Calculated properties

CaLaIr2Zn [Imm2] by r2SCAN meta-GGA → zz component of the Ir electric-field-gradient tensor in its principal axis system -36.0 ×10²¹ V/m², quadrupole asymmetry parameter for iridium 0.57, magnitude of the Ir quadrupole coupling constant 711 MHz, maximum iridium nuclear quadrupole resonance (NQR) frequency 374 MHz
BaPtAgSn2 [P4/nmm] by r2SCAN meta-GGA → zz component of the Pt electric-field-gradient tensor in its principal axis system -2.75 ×10²¹ V/m², quadrupole asymmetry parameter for platinum 0.00
Ba6IrAu2 [Pnnm] by r2SCAN meta-GGA → zz component of the Ir electric-field-gradient tensor in its principal axis system 2.05 ×10²¹ V/m², quadrupole asymmetry parameter for iridium 0.50, magnitude of the Ir quadrupole coupling constant 40.5 MHz, maximum iridium nuclear quadrupole resonance (NQR) frequency 21.1 MHz, zz component of the Au electric-field-gradient tensor in its principal axis system 5.58 ×10²¹ V/m², quadrupole asymmetry parameter for gold 0.02
PtAgSb6 [C2/m] by r2SCAN+rVV10 → zz component of the Pt electric-field-gradient tensor in its principal axis system 2.76 ×10²¹ V/m², quadrupole asymmetry parameter for platinum 0.54, quadrupole asymmetry parameter for silver 0.16
Hg2IrF8 [C2/m] by r2SCAN meta-GGA → zz component of the Hg electric-field-gradient tensor in its principal axis system 15.8 ×10²¹ V/m², quadrupole asymmetry parameter for mercury 0.58, magnitude of the Hg quadrupole coupling constant 148 MHz, maximum mercury nuclear quadrupole resonance (NQR) frequency 77.8 MHz, zz component of the Ir electric-field-gradient tensor in its principal axis system -41.6 ×10²¹ V/m², quadrupole asymmetry parameter for iridium 0.49
Pd5Pt4Si4 [I4/m] by r2SCAN meta-GGA → zz component of the Pt electric-field-gradient tensor in its principal axis system 6.89 ×10²¹ V/m², quadrupole asymmetry parameter for platinum 0.70
Y3Au2Al4 [C2/m] by r2SCAN meta-GGA → zz component of the Au electric-field-gradient tensor in its principal axis system 34.8 ×10²¹ V/m², quadrupole asymmetry parameter for gold 0.28, magnitude of the Au quadrupole coupling constant 461 MHz, maximum gold nuclear quadrupole resonance (NQR) frequency 233 MHz
SrAu2Ga [Pnma] by r2SCAN meta-GGA → zz component of the Au electric-field-gradient tensor in its principal axis system -27.9 ×10²¹ V/m², quadrupole asymmetry parameter for gold 0.69
Pt2AuGe4 [C2/m] by r2SCAN meta-GGA → zz component of the Pt electric-field-gradient tensor in its principal axis system 3.57 ×10²¹ V/m², quadrupole asymmetry parameter for platinum 0.17, zz component of the Au electric-field-gradient tensor in its principal axis system -23.0 ×10²¹ V/m², quadrupole asymmetry parameter for gold 0.80, magnitude of the Au quadrupole coupling constant 304 MHz, maximum gold nuclear quadrupole resonance (NQR) frequency 167 MHz
Ba8MgGa2 [Imm2] by r2SCAN meta-GGA → zz component of the Mg electric-field-gradient tensor in its principal axis system -0.49 ×10²¹ V/m², quadrupole asymmetry parameter for magnesium 0.12, magnitude of the Mg quadrupole coupling constant 2.35 MHz, maximum magnesium nuclear quadrupole resonance (NQR) frequency 0.703 MHz, zz component of the Ga electric-field-gradient tensor in its principal axis system 2.97 ×10²¹ V/m², quadrupole asymmetry parameter for gallium 0.65
Pd3Pt2Al [Cmmm] by r2SCAN meta-GGA → zz component of the Pt electric-field-gradient tensor in its principal axis system 4.81 ×10²¹ V/m², quadrupole asymmetry parameter for platinum 0.86
Au2Ge2Bi [I4/mmm] by r2SCAN meta-GGA → zz component of the Au electric-field-gradient tensor in its principal axis system -14.0 ×10²¹ V/m², quadrupole asymmetry parameter for gold 0.00, magnitude of the Au quadrupole coupling constant 185 MHz, maximum gold nuclear quadrupole resonance (NQR) frequency 92.3 MHz
La2AuGa10 [I4/mmm] by r2SCAN meta-GGA → zz component of the Au electric-field-gradient tensor in its principal axis system 4.38 ×10²¹ V/m², quadrupole asymmetry parameter for gold 0.00
Y2AuIn [P4/mmm] by r2SCAN meta-GGA → zz component of the Au electric-field-gradient tensor in its principal axis system 5.07 ×10²¹ V/m², quadrupole asymmetry parameter for gold 0.00, magnitude of the Au quadrupole coupling constant 67.0 MHz, maximum gold nuclear quadrupole resonance (NQR) frequency 33.5 MHz
MnPtAu6 [C2/m] by r2SCAN meta-GGA → zz component of the Pt electric-field-gradient tensor in its principal axis system -2.10 ×10²¹ V/m², quadrupole asymmetry parameter for platinum 0.49
ScHfIr4Si2 [Amm2] by r2SCAN meta-GGA → zz component of the Hf electric-field-gradient tensor in its principal axis system -5.97 ×10²¹ V/m², quadrupole asymmetry parameter for hafnium 0.04
CaPtAuAl2 [P4/nmm] by r2SCAN meta-GGA → zz component of the Au electric-field-gradient tensor in its principal axis system 5.59 ×10²¹ V/m², quadrupole asymmetry parameter for gold 0.00, magnitude of the Au quadrupole coupling constant 73.9 MHz, maximum gold nuclear quadrupole resonance (NQR) frequency 37.0 MHz
NaAg2IrCl8 [P2/m] by r2SCAN+rVV10 → zz component of the Ir electric-field-gradient tensor in its principal axis system 7.47 ×10²¹ V/m², quadrupole asymmetry parameter for iridium 0.10, magnitude of the Ir quadrupole coupling constant 147 MHz, maximum iridium nuclear quadrupole resonance (NQR) frequency 73.8 MHz
Nb3Rh2Pt [P4/mmm] by r2SCAN meta-GGA → zz component of the Pt electric-field-gradient tensor in its principal axis system -8.51 ×10²¹ V/m², quadrupole asymmetry parameter for platinum 0.00
CaAu3 [P63/mmc] by r2SCAN meta-GGA → zz component of the Au electric-field-gradient tensor in its principal axis system 11.5 ×10²¹ V/m², quadrupole asymmetry parameter for gold 0.49
Ir2FeSi [P4/mmm] by r2SCAN meta-GGA → zz component of the Si electric-field-gradient tensor in its principal axis system -1.37 ×10²¹ V/m²
La2Cu2Au [C2/m] by r2SCAN meta-GGA → zz component of the Au electric-field-gradient tensor in its principal axis system 30.7 ×10²¹ V/m², quadrupole asymmetry parameter for gold 0.20, magnitude of the Au quadrupole coupling constant 406 MHz, maximum gold nuclear quadrupole resonance (NQR) frequency 204 MHz
LaIrPd [Imma] by r2SCAN meta-GGA → zz component of the Ir electric-field-gradient tensor in its principal axis system -22.9 ×10²¹ V/m², quadrupole asymmetry parameter for iridium 0.17
AuSiTe [C2/m] by r2SCAN+rVV10 → zz component of the Au electric-field-gradient tensor in its principal axis system -29.2 ×10²¹ V/m², quadrupole asymmetry parameter for gold 0.95, magnitude of the Au quadrupole coupling constant 386 MHz, maximum gold nuclear quadrupole resonance (NQR) frequency 220 MHz